Calculated properties

silver copper aluminum telluride AgCuAl<sub>2</sub>Te<sub>4</sub> in I-4, no. 82, conduction-band electrons; HSE06 + spin-orbit coupling; S (900 K, doping 1e+18 cm⁻³) -522 μV K⁻¹; S (900 K, doping 1e+19 cm⁻³) -338 μV K⁻¹; S (900 K, doping 1e+20 cm⁻³) -212 μV K⁻¹; S (900 K, doping 1e+21 cm⁻³) -125 μV K⁻¹
MgGa<sub>2</sub>TeO<sub>6</sub> in C2/c, no. 15, p-type carriers; r2SCAN + spin-orbit coupling; S (900 K, doping 1e+18 cm⁻³) 832 μV K⁻¹; S (900 K, doping 1e+19 cm⁻³) 633 μV K⁻¹; S (900 K, doping 1e+20 cm⁻³) 435 μV K⁻¹; S (900 K, doping 1e+21 cm⁻³) 234 μV K⁻¹
lithium beryllium silicate in Pc, no. 7, p-type carriers; HSE06 + spin-orbit coupling; S (900 K, doping 1e+18 cm⁻³) 844 μV K⁻¹; S (900 K, doping 1e+19 cm⁻³) 646 μV K⁻¹; S (900 K, doping 1e+20 cm⁻³) 448 μV K⁻¹; S (900 K, doping 1e+21 cm⁻³) 254 μV K⁻¹
NbS<sub>2</sub>Br<sub>2</sub> in P-1, no. 2, conduction-band electrons; r2SCAN + spin-orbit coupling; S (900 K, doping 1e+18 cm⁻³) -717 μV K⁻¹; S (900 K, doping 1e+19 cm⁻³) -519 μV K⁻¹; S (900 K, doping 1e+20 cm⁻³) -321 μV K⁻¹; S (900 K, doping 1e+21 cm⁻³) -130 μV K⁻¹
gallium sesquisulfide in Cm, no. 8, conduction-band electrons; r2SCAN + spin-orbit coupling; S (900 K, doping 1e+18 cm⁻³) -636 μV K⁻¹; S (900 K, doping 1e+19 cm⁻³) -439 μV K⁻¹; S (900 K, doping 1e+20 cm⁻³) -254 μV K⁻¹; S (900 K, doping 1e+21 cm⁻³) -104 μV K⁻¹
Zr2RuPtSb2 in I-42d, electrons; HSE06 + spin-orbit coupling; S (900 K, doping 1e+18 cm⁻³) -717 μV K⁻¹; S (900 K, doping 1e+19 cm⁻³) -519 μV K⁻¹; S (900 K, doping 1e+20 cm⁻³) -324 μV K⁻¹; S (900 K, doping 1e+21 cm⁻³) -153 μV K⁻¹
MgCrO4 in Cmcm, holes; HSE06 + spin-orbit coupling; S (900 K, doping 1e+18 cm⁻³) 794 μV K⁻¹; S (900 K, doping 1e+19 cm⁻³) 596 μV K⁻¹; S (900 K, doping 1e+20 cm⁻³) 398 μV K⁻¹; S (900 K, doping 1e+21 cm⁻³) 210 μV K⁻¹
monoclinic SnHgAg2Te2S2 in C2, #5, electrons as charge carriers; r2SCAN + spin-orbit coupling (remark: The undoped crystal's own electrons and holes change the coefficient by 10 μV/K or more up to 10¹⁸ per cm³ at 600 K and up to 10¹⁹ at 900 K, and the second set's often at heavier doping and lower temperature too. Those values hang on the gap, and on giving electrons and holes the same relaxation time. r2SCAN usually makes a gap too narrow. HSE06 gives these bands a gap of 0.58 eV); S (900 K, doping 1e+18 cm⁻³) -109 μV K⁻¹; S (900 K, doping 1e+19 cm⁻³) -139 μV K⁻¹; S (900 K, doping 1e+20 cm⁻³) -122 μV K⁻¹
LuAP in I4/mcm, no. 140, p-type carriers; HSE06 + spin-orbit coupling; S (900 K, doping 1e+18 cm⁻³) 907 μV K⁻¹; S (900 K, doping 1e+19 cm⁻³) 709 μV K⁻¹; S (900 K, doping 1e+20 cm⁻³) 511 μV K⁻¹; S (900 K, doping 1e+21 cm⁻³) 313 μV K⁻¹
calcium bismuth scandium oxide Ca<sub>2</sub>BiScO<sub>6</sub> in P2<sub>1</sub>/c, no. 14, conduction-band electrons; r2SCAN + spin-orbit coupling; S (900 K, doping 1e+18 cm⁻³) -680 μV K⁻¹; S (900 K, doping 1e+19 cm⁻³) -483 μV K⁻¹; S (900 K, doping 1e+20 cm⁻³) -294 μV K⁻¹; S (900 K, doping 1e+21 cm⁻³) -135 μV K⁻¹
magnesium tantalate in P321, no. 150, conduction-band electrons; r2SCAN + spin-orbit coupling; S (900 K, doping 1e+18 cm⁻³) -776 μV K⁻¹; S (900 K, doping 1e+19 cm⁻³) -578 μV K⁻¹; S (900 K, doping 1e+20 cm⁻³) -380 μV K⁻¹; S (900 K, doping 1e+21 cm⁻³) -187 μV K⁻¹
α-strontium orthophosphate in R-3m, no. 166, conduction-band electrons; HSE06 + spin-orbit coupling; S (900 K, doping 1e+18 cm⁻³) -586 μV K⁻¹; S (900 K, doping 1e+19 cm⁻³) -391 μV K⁻¹; S (900 K, doping 1e+20 cm⁻³) -221 μV K⁻¹; S (900 K, doping 1e+21 cm⁻³) -119 μV K⁻¹